Calculated properties

DFT (r2SCAN) run on tantalum nickel silicide Ta4NiSi (#124) finished: total magnetic moment per atom = 0.0 μB per atom
r2SCANh run on barium aluminate (#162) finished: total magnetic moment per atom = 0.0 μB per atom
r2SCAN+rVV10 run on calcium lead bismuth telluride Ca3Pb3Bi6Te16 (#12) finished: total magnetic moment per atom = 0.0 μB per atom
r2SCAN+U run on K2BaV2O16P4 (#8) (remark: the magnetic order is undecided) finished: total magnetic moment per atom = 0.0 μB per atom
r2SCAN+rVV10 run on YCaSi2Te6 (#149) finished: total magnetic moment per atom = 0.0 μB per atom
r2SCAN0 run on calcium zinc oxide Ca15ZnO16 (#137) finished: total magnetic moment per atom = 0.0 μB per atom
DFT (r2SCAN) run on Ba3GeNb32O56 (P1) finished: total magnetic moment per atom = 0.0 μB per atom
r2SCAN+rVV10 run on W3SbSe5 (#8) finished: total magnetic moment per atom = 0.0 μB per atom
DFT (r2SCAN) run on iridium tin antimonide Ir4SnSb3 (#25) finished: total magnetic moment per atom = 0.0 μB per atom
DFT (r2SCAN) run on hcp Fe (P63/mmc) finished: total magnetic moment per atom = 2.8 μB per atom [expt.: Fe (phase not stated): saturation moment per atom 2.22 μB (bulk crystalline)]
r2SCAN+rVV10 run on vanadium tungsten molybdenum oxide V2W8Mo2O35 (#2) finished: total magnetic moment per atom = 0.0 μB per atom
DFT (r2SCAN) run on calcium ruthenium germanide CaRuGe3 (#223) finished: total magnetic moment per atom = 0.0 μB per atom
DFT (r2SCAN) run on Al5C3N (#194) finished: total magnetic moment per atom = 0.0 μB per atom
DFT (r2SCAN) run on rhodium aluminum germanide Rh2AlGe (#123) finished: total magnetic moment per atom = 0.0 μB per atom
r2SCAN+rVV10 run on thallium titanium oxide Tl2TiO3 (#62) finished: total magnetic moment per atom = 0.0 μB per atom
DFT (r2SCAN) run on Li2AgSbS4 (I-42m) finished: total magnetic moment per atom = 0.0 μB per atom